Relaxed structures from a DFT study of the reaction Si-O + HCl → Si-Cl + H-O of one molecule with one Si-O bond in amorphous Hf2Si2O5N2

They can include metastable forms, forms that only their symmetry keeps from distorting, and reference structures, such as a clean host or a free molecule. Many lattices were held, and may come from another functional. Learned potentials proposed many of the starting structures, and made any amorphous part.

A cell of the film with the gas or its products, at a minimum along the reaction's path (1 Cl, 1 H, 20 Hf, 20 N, 50 O and 20 Si atoms), relaxed in r2SCAN+rVV10:
112
Lattice="11.173 -0.1768 -0.0694 -0.1798 10.9036 -0.0753 -0.0705 -0.0753 11.4822" pbc="T T T"
Si 7.163 10.2 -0.064
O 7.755 0.867 0.174
O 9.717 6.186 0.445
O 3.42 8.724 0.371
O 4.879 5.012 0.515
N 5.838 7.542 0.595
Hf 9.863 8.29 0.677
O 0.729 4.638 1.014
O 10.486 10.176 0.975
O 4.271 0.296 1.096
N 6.568 3.243 1.127
Hf 3.865 6.741 1.141
Si 7.591 1.961 1.362
O 1.478 1.455 1.634
O 6.907 9.896 1.604
Si 6.761 8.225 1.807
O 9.098 2.186 1.899
O 0.097 7.61 2.042
O 8.334 7.82 2.047
Si 0.528 0.195 2.079
O 3.154 4.949 2.205
Hf 10.532 5.456 2.323
Hf 1.849 3.45 2.364
Hf 4.98 4.025 2.481
O 3.664 2.434 2.612
O 8.688 5.293 2.734
Hf 3.284 0.454 2.809
O 6.813 1.343 2.815
N 1.392 10.086 2.857
O 5.756 5.785 2.958
N 3.244 7.557 2.954
O 10.899 0.722 3.297
Si 9.984 2.145 3.251
N 10.971 3.517 3.274
H 6.697 2.068 3.479
N 6.236 8.24 3.459
Hf 1.368 8.063 3.587
N 4.39 9.992 3.737
Hf 7.44 6.353 3.842
Si 4.523 8.215 3.803
Hf 6.441 10.451 3.802
O 5.575 3.601 4.392
O 2.176 3.697 4.387
O 9.039 1.657 4.463
N 0.121 6.406 4.542
O 10.755 8.779 4.59
N 2.656 0.881 4.91
O 7.968 10.224 4.973
Hf 0.605 10.731 4.958
Cl 8.661 4.105 5.244
O 8.784 7.086 5.263
Si 2.249 2.424 5.425
Hf 0.11 4.402 5.417
Si 10.363 7.431 5.427
O 4.331 7.898 5.405
O 1.973 9.226 5.382
O 5.768 0.776 5.525
Si 8.953 0.58 5.705
Hf 3.769 10.132 5.725
Si 5.705 4.432 5.768
N 6.666 5.869 5.823
O 0.695 2.476 5.921
N 10.441 0.115 6.34
O 4.325 5.28 6.299
O 3.191 2.92 6.646
O 1.745 5.189 6.667
O 8.028 1.381 6.769
Si 6.403 1.57 6.853
O 5.432 9.388 6.862
N 5.952 3.261 7.016
Hf 5.581 7.31 7.017
Si 3.145 4.471 7.059
Hf 8.48 5.894 7.116
N 10.331 4.769 7.189
N 10.366 7.455 7.202
O 3.532 0.014 7.633
O 7.566 7.774 7.86
Si 10.736 0.353 7.99
Hf 0.667 6.216 8.063
O 6.032 0.882 8.272
O 1.117 0.143 8.438
O 7.989 4.07 8.404
Si 6.341 4.071 8.495
O 6.091 5.714 8.476
O 10.58 1.825 8.589
O 1.981 7.636 8.596
O 3.317 4.55 8.652
Hf 4.963 10.099 8.673
O 9.567 10.268 8.718
Hf 9.361 8.364 8.848
Si 2.612 0.455 8.923
Hf 10.022 3.612 8.887
O 5.025 7.952 8.935
O 3.07 1.95 9.312
O 8.87 6.307 9.472
N 0.446 4.983 9.684
Si 3.637 3.397 9.776
N 5.418 3.493 9.879
N 3.018 10.222 9.964
Hf 6.504 7.366 10.184
O 10.92 8.163 10.355
Hf 1.829 8.259 10.395
N 5.614 9.953 10.644
O 9.208 3.793 10.74
Si 8.808 5.328 10.809
N 8.077 8.801 10.793
O 2.62 3.766 11.008
O 7.15 5.363 10.988
Si 1.444 4.986 11.061
Si 6.04 4.151 11.342
N 2.214 6.471 11.306
Si 4.045 10.041 11.345

A cell of the film with the gas or its products, at a minimum along the reaction's path (1 Cl, 1 H, 20 Hf, 20 N, 50 O and 20 Si atoms), relaxed in r2SCAN+rVV10:
112
Lattice="11.173 -0.1768 -0.0694 -0.1798 10.9036 -0.0753 -0.0705 -0.0753 11.4822" pbc="T T T"
O 7.677 0.817 -0.034
O 3.371 8.698 0.403
O 4.884 4.989 0.497
O 9.678 6.176 0.476
N 5.792 7.484 0.619
Hf 9.828 8.33 0.718
N 6.616 3.232 1.04
O 0.735 4.67 0.959
O 4.259 0.272 1.071
O 10.29 10.225 1.121
Si 7.598 1.886 1.209
Hf 3.827 6.692 1.162
O 9.207 2.133 1.505
O 6.918 9.836 1.522
O 1.302 1.51 1.717
Si 6.736 8.197 1.799
O 0.092 7.688 2.054
O 8.3 7.759 2.057
Si 0.271 0.329 2.235
O 3.206 4.938 2.218
Hf 1.843 3.488 2.318
Hf 10.572 5.547 2.329
O 3.617 2.417 2.522
Hf 5.055 3.94 2.458
O 6.874 1.237 2.568
Hf 3.179 0.456 2.758
O 5.845 5.704 2.947
Si 9.8 2.42 2.995
O 8.803 5.316 2.984
N 3.197 7.6 2.957
N 1.184 10.227 2.979
N 10.984 3.618 3.221
O 10.584 0.935 3.401
N 6.228 8.278 3.449
H 7.651 2.291 3.568
Hf 1.332 8.161 3.644
N 4.361 10.031 3.663
Hf 6.425 10.597 3.656
O 8.457 2.786 3.818
Hf 7.448 6.412 3.847
Si 4.508 8.27 3.766
O 5.443 3.56 4.407
O 2.162 3.703 4.37
N 0.16 6.462 4.581
O 10.73 8.847 4.676
O 8.295 -0.131 4.753
N 2.745 0.887 4.857
Hf 0.599 10.844 5.065
O 8.796 7.087 5.32
Si 2.368 2.417 5.378
Hf 0.205 4.369 5.366
O 4.359 7.914 5.373
O 1.96 9.304 5.391
Si 10.369 7.473 5.479
O 5.685 0.744 5.567
Hf 3.809 10.174 5.684
Si 5.766 4.343 5.755
N 6.849 5.676 5.784
O 0.827 2.309 5.894
Si 8.93 0.551 6.063
Cl 9.31 2.68 6.13
O 4.441 5.303 6.334
N 10.416 -0.009 6.567
O 3.303 2.957 6.582
O 1.798 5.172 6.623
O 5.451 9.373 6.869
Si 6.25 1.443 6.967
N 6.036 3.183 7.01
Si 3.213 4.496 7.033
N 10.306 4.891 7.017
Hf 5.598 7.293 6.983
O 7.767 0.813 7.146
Hf 8.465 5.981 7.207
N 10.374 7.538 7.251
O 3.397 -0.106 7.611
O 7.559 7.823 7.855
Hf 0.683 6.256 7.979
Si 10.742 0.318 8.211
O 5.671 0.907 8.377
O 8.036 4.078 8.376
O 6.208 5.706 8.399
Si 6.391 4.051 8.466
O 1.085 0.031 8.648
O 3.336 4.545 8.626
O 1.948 7.669 8.589
Hf 4.861 9.99 8.671
O 10.705 1.823 8.751
Hf 10.052 3.612 8.775
O 4.945 7.832 8.853
Hf 9.366 8.394 8.906
Si 2.604 0.417 8.953
O 9.527 10.316 8.969
O 3.054 1.934 9.265
O 8.939 6.318 9.441
N 0.469 5.005 9.577
Si 3.646 3.376 9.737
N 5.43 3.514 9.832
N 3.036 10.189 9.982
Hf 6.426 7.387 10.21
O 10.907 8.2 10.433
Hf 1.803 8.253 10.406
O 9.282 3.823 10.629
N 5.596 9.756 10.61
Si 8.836 5.338 10.771
N 8.054 8.722 10.785
O 7.171 5.375 10.933
O 2.611 3.751 10.958
Si 1.44 4.979 10.987
Si 6.054 4.162 11.302
N 2.22 6.452 11.265
Si 4.043 9.979 11.362
Si 7.082 10.069 11.354

A cell of the film after the reaction (1 Cl, 1 H, 20 Hf, 20 N, 50 O and 20 Si atoms), relaxed in r2SCAN+rVV10:
112
Lattice="11.173 -0.1768 -0.0694 -0.1798 10.9036 -0.0753 -0.0705 -0.0753 11.4822" pbc="T T T"
O 7.644 0.853 -0.05
O 3.358 8.719 0.401
O 4.882 5.004 0.509
O 9.639 6.189 0.508
N 5.777 7.508 0.627
Hf 9.809 8.352 0.723
N 6.664 3.291 1.045
O 0.728 4.723 0.971
O 4.215 0.3 1.051
O 10.282 10.237 1.124
Si 7.595 1.905 1.231
Hf 3.821 6.708 1.168
O 9.242 2.065 1.454
O 6.942 9.848 1.512
O 1.284 1.537 1.724
Si 6.727 8.224 1.8
O 0.078 7.702 2.055
O 8.286 7.755 2.079
Si 0.262 0.347 2.233
O 3.219 4.962 2.232
Hf 1.848 3.524 2.312
Hf 10.547 5.572 2.344
O 6.764 1.23 2.488
O 3.612 2.442 2.517
Hf 5.077 3.941 2.463
Hf 3.165 0.486 2.752
Si 9.813 2.415 2.94
O 5.869 5.709 2.954
N 3.184 7.626 2.958
N 1.171 10.247 2.979
O 8.776 5.301 3.087
N 10.976 3.64 3.192
O 10.569 0.95 3.407
N 6.203 8.316 3.442
O 8.391 2.813 3.627
H 8.35 3.801 3.586
Hf 1.321 8.183 3.644
Hf 6.398 10.682 3.642
N 4.335 10.068 3.657
Si 4.489 8.313 3.762
Hf 7.412 6.492 3.872
O 5.38 3.609 4.428
O 2.139 3.729 4.366
N 0.136 6.482 4.575
O 8.285 -0.1 4.717
O 10.719 8.866 4.677
N 2.718 0.919 4.861
Hf 0.767 -0.041 5.137
O 8.781 7.118 5.339
Si 2.348 2.45 5.383
Hf 0.183 4.381 5.365
O 4.345 7.955 5.371
O 1.948 9.329 5.392
Si 10.357 7.495 5.485
O 5.657 0.783 5.569
Hf 3.798 10.209 5.68
Si 5.727 4.389 5.768
N 6.818 5.719 5.789
O 0.808 2.36 5.909
Si 8.909 0.592 6.019
Cl 9.25 2.727 6.001
O 4.411 5.35 6.362
N 10.391 0.038 6.538
O 3.284 2.992 6.585
O 1.773 5.197 6.628
O 5.444 9.406 6.87
Si 6.237 1.486 6.959
N 6.009 3.223 7.015
Si 3.187 4.527 7.05
N 10.282 4.903 7.02
Hf 5.572 7.326 6.988
O 7.761 0.872 7.113
Hf 8.445 6.007 7.218
N 10.362 7.56 7.255
O 3.394 -0.066 7.609
O 7.544 7.847 7.881
Hf 0.66 6.277 7.985
Si 10.717 0.353 8.181
O 5.678 0.94 8.374
O 8.019 4.095 8.371
O 6.2 5.737 8.403
Si 6.373 4.08 8.473
O 1.07 0.094 8.616
O 3.312 4.567 8.643
O 1.925 7.689 8.59
O 10.645 1.86 8.705
Hf 4.853 10.029 8.667
Hf 10.029 3.654 8.793
O 4.913 7.864 8.85
Si 2.59 0.448 8.948
Hf 9.354 8.415 8.914
O 9.525 10.334 8.949
O 3.051 1.958 9.279
O 8.969 6.322 9.438
N 0.459 5.026 9.587
Si 3.635 3.402 9.754
N 5.418 3.544 9.841
N 3.015 10.208 9.971
Hf 6.394 7.431 10.212
O 10.894 8.217 10.449
Hf 1.792 8.271 10.409
O 9.26 3.848 10.646
N 5.582 9.77 10.61
Si 8.819 5.364 10.779
N 8.043 8.745 10.782
O 7.155 5.421 10.917
O 2.596 3.771 10.977
Si 1.432 5.007 10.993
Si 6.059 4.193 11.307
N 2.225 6.473 11.261
Si 4.022 10 11.353
Si 7.072 10.104 11.351

A cell of the film with the gas or its products, at a minimum along the reaction's path (1 Cl, 1 H, 20 Hf, 20 N, 50 O and 20 Si atoms), relaxed in r2SCAN+rVV10:
112
Lattice="10.8604 -0.0117 -0.0561 -0.0153 11.3344 -0.1012 -0.0542 -0.1021 10.9051" pbc="T T T"
Hf 5.638 2.772 0.043
Si 5.897 10.506 0.146
O 3.513 3.141 0.216
N 9.448 4.78 0.22
O 7.448 9.752 0.175
O 7.478 6.823 0.43
Hf 2.658 7.252 0.351
Hf 9.361 10.979 0.494
O 0.98 6.117 0.706
Hf 10.492 3.154 0.908
Si 10.765 7.344 0.943
Hf 5.596 5.791 0.955
Si 8.589 5.798 1.202
O 7.388 2.493 1.405
O 10.114 1.2 1.505
O 0.975 8.483 1.469
O 3.526 5.642 1.709
N 5.63 10.321 1.81
O 4.462 1.302 1.913
O 1.404 2.694 1.923
N 5.298 3.893 1.879
N 9.584 6.914 2.087
O 9.142 9.837 2.119
Hf 3.397 2.931 2.216
O 7.524 5.059 2.204
O 3.327 7.922 2.302
Hf 7.196 9.152 2.264
Si 6.817 3.551 2.481
O 2.991 10.497 2.539
Si 4.421 11.195 2.586
O 6.282 7.395 2.834
O 10.117 3.608 2.865
Si 3.375 6.463 3.123
Hf 1.784 9.091 3.228
O 0.568 10.744 3.214
Hf 0.635 1.385 3.389
H 1.104 6.068 3.787
O 1.86 6.71 3.778
Si 9.773 7.208 3.771
O 2.663 1.545 3.921
O 7.335 10.309 3.87
O 6.722 3.401 4.093
Hf 9.548 10.23 4.134
Cl 3.482 4.331 4.174
O 8.291 7.88 4.202
O 4.737 0.122 4.333
N 10.801 8.448 4.328
Si 10.256 4.15 4.384
O 4.423 6.694 4.36
Si 6.777 7.218 4.397
N 9.929 0.938 4.567
N 10.346 5.821 4.571
O 0.752 3.291 4.953
O 7.14 5.779 4.983
O 3.24 8.815 5.105
Si 3.479 1.01 5.313
Si 7.412 4.213 5.344
N 9.011 3.55 5.364
O 5.944 8.214 5.464
O 7.427 1.364 5.552
Si 8.974 1.835 5.579
Si 4.358 7.676 5.66
Hf 6.457 11.038 5.657
O 2.398 11.19 5.768
O 8.558 10.195 5.935
O 3.133 2.545 6.132
Hf 0.678 6.934 6.103
Si 1.76 3.55 6.266
O 4.825 1.008 6.444
N 1.899 5.262 6.415
Si 2.636 9.702 6.466
N 6.854 3.945 6.9
N 1.354 8.69 6.923
N 3.969 6.992 7.14
O 9.536 1.49 7.176
Hf 5.15 2.834 7.353
N 3.949 9.817 7.507
N 1.157 2.939 7.736
Si 2.999 5.704 7.667
O 10.706 6.695 7.848
Hf 8.889 10.71 7.752
N 6.872 -0.045 7.863
O 3.924 4.332 7.869
O 0.166 10.704 8.13
Si 10.505 2.446 8.155
O 9.505 3.721 8.443
Si 7.792 4.003 8.355
O 9.104 8.904 8.477
O 6.389 8.073 8.649
O 8.017 5.581 8.76
Hf 0.379 8.605 8.781
Hf 4.473 8.211 8.886
Hf 4.215 -0.025 8.98
O 4.297 2.121 8.994
N 6.981 2.653 9.086
Si 7.109 0.955 9.223
N 2.236 5.606 9.247
Hf 2.577 3.5 9.406
Hf 8.01 7.42 9.445
Si 0.757 0.159 9.535
O 10.747 1.546 9.541
O 2.316 0.426 9.554
Hf 10.8 5.425 9.617
O 2.153 8.351 9.731
O 8.565 0.373 9.79
N 4.577 9.805 10.153
O 5.767 4.59 10.321
N 10.094 7.4 10.291
N 5.967 0.613 10.428
O 0.825 3.693 10.398
O 4.511 7.012 10.644
O 0.153 10.426 10.552

A cell of the film after the reaction (1 Cl, 1 H, 20 Hf, 20 N, 50 O and 20 Si atoms), relaxed in r2SCAN+rVV10:
112
Lattice="10.8604 -0.0117 -0.0561 -0.0153 11.3344 -0.1012 -0.0542 -0.1021 10.9051" pbc="T T T"
Hf 5.644 2.774 0.045
Si 5.898 10.507 0.145
O 3.516 3.136 0.213
N 9.451 4.776 0.225
O 7.449 9.749 0.174
O 7.481 6.822 0.436
Hf 2.661 7.258 0.357
Hf 9.367 10.967 0.49
O 0.983 6.12 0.704
Hf 10.494 3.145 0.903
Si 10.767 7.344 0.945
Hf 5.594 5.795 0.957
Si 8.591 5.794 1.206
O 7.379 2.494 1.413
O 10.105 1.193 1.501
O 0.976 8.484 1.471
O 3.527 5.652 1.7
N 5.629 10.315 1.808
O 4.467 1.297 1.916
O 1.405 2.671 1.91
N 5.291 3.898 1.883
N 9.587 6.91 2.088
O 9.142 9.83 2.118
Hf 3.395 2.92 2.209
O 7.526 5.056 2.211
O 3.328 7.926 2.306
Hf 7.196 9.147 2.263
Si 6.808 3.554 2.489
O 2.991 10.496 2.544
Si 4.423 11.19 2.589
O 6.276 7.391 2.832
O 10.132 3.596 2.865
Si 3.369 6.461 3.122
Hf 1.783 9.089 3.232
O 0.565 10.742 3.216
Hf 0.633 1.384 3.39
H 1.098 6.08 3.798
O 1.852 6.725 3.768
Si 9.771 7.206 3.773
O 2.662 1.544 3.922
O 7.332 10.308 3.868
O 6.704 3.404 4.102
Hf 9.543 10.229 4.134
Cl 3.434 4.341 4.152
O 8.287 7.878 4.197
O 4.739 0.121 4.336
N 10.795 8.448 4.335
Si 10.257 4.147 4.382
O 4.418 6.687 4.362
Si 6.773 7.216 4.395
N 9.923 0.936 4.566
N 10.349 5.818 4.569
O 0.748 3.283 4.961
O 7.14 5.781 4.986
O 3.239 8.815 5.103
Si 3.48 1.012 5.313
Si 7.409 4.215 5.346
N 9.006 3.549 5.356
O 5.94 8.213 5.459
O 7.423 1.364 5.556
Si 8.97 1.835 5.577
Si 4.355 7.675 5.659
Hf 6.456 11.035 5.659
O 2.398 11.193 5.771
O 8.551 10.192 5.936
O 3.143 2.554 6.124
Hf 0.673 6.938 6.108
Si 1.762 3.551 6.267
O 4.824 1.007 6.448
N 1.895 5.264 6.415
Si 2.638 9.703 6.466
N 6.857 3.95 6.905
N 1.356 8.692 6.926
N 3.967 6.992 7.139
O 9.536 1.493 7.174
Hf 5.152 2.837 7.352
N 3.956 9.817 7.501
N 1.164 2.933 7.736
Si 2.997 5.705 7.665
Hf 8.89 10.712 7.752
N 6.871 -0.042 7.866
O 3.924 4.334 7.866
O 10.704 6.699 7.852
O 0.166 10.707 8.125
Si 10.509 2.447 8.153
O 9.512 3.725 8.44
Si 7.798 4.005 8.358
O 9.104 8.908 8.484
O 6.389 8.068 8.648
O 8.026 5.582 8.767
Hf 0.38 8.609 8.786
Hf 4.471 8.212 8.884
Hf 4.225 -0.022 8.971
O 4.303 2.125 8.993
N 6.992 2.655 9.092
Si 7.115 0.958 9.226
N 2.236 5.605 9.245
Hf 2.58 3.501 9.405
Si 0.762 0.161 9.529
O 2.322 0.427 9.541
O 10.75 1.547 9.54
Hf 8.01 7.423 9.45
Hf 10.801 5.428 9.62
O 2.158 8.352 9.729
O 8.57 0.37 9.79
N 4.581 9.809 10.147
O 5.771 4.593 10.325
N 10.095 7.404 10.295
N 5.972 0.616 10.431
O 0.828 3.693 10.397
O 0.164 10.424 10.545
O 4.513 7.017 10.644
